Within LAK, Fe substituting for Nb in Li3NbO4 [I-43m] (1 in 4) (remark: doubtful: it includes the strain energy of another functional's geometry) is found to have a substitution energy E_sub of 6.0 eV.

A silicon atom occupying a germanium lattice site (Si_Ge) in Ni₅Al₂Ge [C2/m, No. 12] (1/4 substitution) was studied in hybrid DFT (HSE06), where its substitution energy E_sub equals -0.4 eV.

A strontium atom occupying a tantalum lattice site (Sr_Ta) (site 1 of 2) in TaSe₃ [P2₁/m, No. 11] (1/12 substitution) was studied in r²SCAN+rVV10, where its substitution energy E_sub equals 0.6 eV.

Ir substituting for Pt in LaPt2PdSi2 [C2/m] (1 in 8) was studied in optB88-vdW (remark: doubtful: it includes the strain energy of another functional's geometry), where its substitution energy E_sub equals 0.1 eV.

Within DFT-PBEsol, Bi substituting for Ge in Pt2Ge [I4/mmm] (1 in 8) is found to have a substitution energy E_sub of 1.8 eV.

Within vdW-DF-cx, a cesium atom occupying a barium lattice site (Cs_Ba) in K₂BaBiH [P2/m, No. 10] (1/6 substitution) (remark: doubtful: it includes the strain energy of another functional's geometry) is found to have a substitution energy E_sub of 0.8 eV.

An oxygen atom occupying a carbon lattice site (O_C) in Mo₃Al₂C [P4₁32, No. 213] (1/4 substitution) was studied in DFT (LDA) (remark: doubtful: it includes the strain energy of another functional's geometry), where its substitution energy E_sub equals -2.1 eV.

Within hybrid DFT (HSE06), an antimony atom occupying a tin lattice site (Sb_Sn) (site 2 of 2) in NbMoSn₂S₈ [Pmm2, No. 25] (1/4 substitution) (remark: doubtful: it includes the strain energy of another functional's geometry) is found to have a substitution energy E_sub of 0.2 eV.

A tin atom occupying an indium lattice site (Sn_In) in YSc₃In₂N₆ [P3̄m1, No. 164] (1/8 substitution) was studied in r²SCAN+SOC (remark: doubtful: it includes the strain energy of another functional's geometry), where its substitution energy E_sub equals 0.9 eV.

Within vdW-DF, a chlorine atom occupying a tellurium lattice site (Cl_Te) (6-fold site) in GeAs₂Te₄ [R3̄m, No. 166] (1/16 substitution) (remark: doubtful: it includes the strain energy of another functional's geometry) is found to have a substitution energy E_sub of -1.1 eV.

Within DFT (r2SCAN), a silver atom occupying a potassium lattice site (Ag_K) in Fr₂KFeF₆ [Fm3̄m, No. 225] (1/4 substitution) is found to have a substitution energy E_sub of 4.0 eV.

A nickel atom occupying a copper lattice site (Ni_Cu) (site 2 of 3) in η2-AlCu (1/15 substitution) was studied in DFT (LDA) (remark: doubtful: it includes the strain energy of another functional's geometry), where its substitution energy E_sub equals -1.0 eV.